First-principles data

* BaY3Ru in P63/mmc, (10-10) surface, 6.7 Å film: DFT (PBEsol) surface energy 0.62 J/m2
* francium astatide in Pm$\bar{3}$m, cubic, neutral Fr interstitial, 32-atom cell: RS-DDH (remark: doubtful) net spin moment of the cell 1 μB
* WB4 in Immm: hybrid DFT (HSE06) density of states within about 0.4 eV of the Fermi level 0.069 states/eV per atom, shear modulus (Hill average) 273.5 GPa, Young's modulus (Hill average) 634.1 GPa, highest zone-centre vibration of the computed cell 912.4 cm⁻¹, Poisson's ratio (Hill average) 0.159, longitudinal speed of sound in a polycrystal 8.699 km/s
* Mn2Ni4Zn3 in C2/m, (001) surface, 7.4 Å film: hybrid DFT (HSE06) magnetic moment 1.11 μB/atom
* Ca2BiTaO6 in R-3, Sn substituting for Bi, 1 in 4: DFT (PBEsol) (remark: doubtful) net spin moment of the cell 0.407 μB, largest spin moment on one atom 0.091 μB
* Cr$_2$InS$_4$ in I4$_1$/amd, tetragonal, substitutional Co impurity at the Cr site, 1 in 8: DFT (PBEsol) lattice constant a 7.173 Å, lattice constant c 10.17 Å, mean distance from the doped site to its 6 nearest neighbours 2.309 Å, change in volume per atom -1.728 %
* K2RbCl3 in Immm, #71: DFT (PBEsol) formation energy -2.00 eV/atom
* HfTi$_2$VSe$_8$, substitutional Cl impurity at the Se site (next to 1 Hf and 2 Ti) in a sheet, 1 in 16: hybrid DFT (HSE06) (remark: doubtful: the cells may be in different spin or electronic states, so their differences needn't come from the stated change) net spin moment of the cell 4 μB, largest spin moment on one atom 1.852 μB
* (010) Ca$_2$MnBiO$_6$ surface in C2/m, monoclinic, 8.3 Å film: r2SCAN+rVV10 (remark: not the ground state) magnetic moment 0.27 μB/atom
* beta-copper tetraborate, substitutional Al impurity at the B site (site 2 of 2), 1 in 16: hybrid DFT (HSE06) (remark: doubtful) computed widest gap near the Fermi level 3.929 eV
* HfScNbB$_6$ in P$\bar{6}$m2, hexagonal: DFT (r2SCAN) computed band gap 0.00 eV
* GaAlBN3 in Cmc21, neutral Al-on-Ga antisite, 24-atom cell: DFT (PBEsol) computed widest gap near the Fermi level 3.731 eV, computed gap between filled and empty levels 3.731 eV